First-principles data

| Compound | Space group | Case | Theory | Remark | Substitution energy [eV] |
|---|---|---|---|---|---|
| Sn3Ge5SeTe7 | P1 | P_{Te} (site 2 of 7), 1/14 substitution | MS-PBEl | doubtful: it includes the strain energy of another functional's geometry | 0.6 |
| SrCaZnPAs | Cmc21 | Cd_{Zn}, 1/6 substitution | optB88-vdW | doubtful: it includes the strain energy of another functional's geometry | 0.3 |
| SnHgS2 | P-3m1 | Ge_{Sn}, 1/9 substitution | hybrid DFT (HSE06) | doubtful: it includes the strain energy of another functional's geometry | 0.8 |
| kesterite-type Cu2ZnSnSe4 | - | Cr_{Cu} (site 1 of 2), 1/8 substitution | DFT (PBEsol) | - | 1.0 |
| InGaBAs3 | Imm2 | Al_{In}, 1/5 substitution | DFT (r2SCAN) | - | -0.8 |
| Pd2In3 | P-3m1 | Mo_{In} (11-fold site), 1/18 substitution | vdW-DF | doubtful: it includes the strain energy of another functional's geometry | 2.2 |
| cubic perovskite BaFeO3 | - | In_{Fe}, 1/8 substitution | hybrid DFT (HSE06) | - | 0.4 |
| RuSeTe | P21/c | Bi_{Te}, 1/8 substitution | DFT (r2SCAN) | - | 1.0 |
| CuAlSTe | Cc | As_{Te}, 1/10 substitution | r²SCAN+D4 | - | 0.8 |
| GeBi4STe6 | P-3m1 | Cl_{Te} (site 3 of 3), 1/18 substitution | SCAN | doubtful: it includes the strain energy of another functional's geometry | -0.4 |
| Ti2RhPtCu2Al2 | P-4m2 | Ag_{Pt}, 1/4 substitution | vdW-DF-C09 | doubtful: it includes the strain energy of another functional's geometry | 2.2 |
| Sc4SiTe3 | I4/mmm | Ni_{Si}, 1/4 substitution | MACE-MPA-0 (machine-learned potential) | - | 1.2 |
| Cu7In6 | R-3m | Zn substituting for In (16-fold site), 1 in 24 | r²SCAN+SOC | doubtful: it includes the strain energy of another functional's geometry | -0.2 |
| Ti5Ge3 | P63/mcm | Mn_{Ge}, 1/12 substitution | PET-OMat-S (machine-learned potential) | - | 1.9 |
| D022 VPt3 | - | Cr_{V}, 1/9 substitution | DFT (r2SCAN) | - | 0.8 |
| HfNb4MoN6 | R3 | Bi_{Hf}, 1/4 substitution | BEEF-vdW | doubtful: it includes the strain energy of another functional's geometry | 7.8 |